At the DFT-PBEsol level, Y2PS (#12) shows an electronic DOS in a window of about ±0.4 eV centered on the Fermi energy of 0.324 states/eV per atom and a maximum phonon frequency at Γ (simulation cell) of 325.1 cm⁻¹.